DFT results

HSE06 gives BiGeTe3(0001) surface (P-31m) (top layer 3 Te, then Ge, from the bulk band edges) an ionization potential (IP) of 5.10 eV.

r2SCAN predicts that SnSr4O6(11-20) surface (R-3c) (top layer 2 Sr, then 2 O, from the bulk band edges) has an ionization potential (IP) of 4.31 eV.

r2SCAN predicts that Cu2BaGeS4(10-10) surface (P3_121) (top layer S, then Ge, from the bulk band edges) has an ionization potential (IP) of 4.77 eV.

HSE06 predicts that TiPr2O5(210) surface (Pnma) (top layer 3 O, then 2 O, from the bulk band edges) (remark: 4f levels left out) has an ionization potential (IP) of 6.88 eV.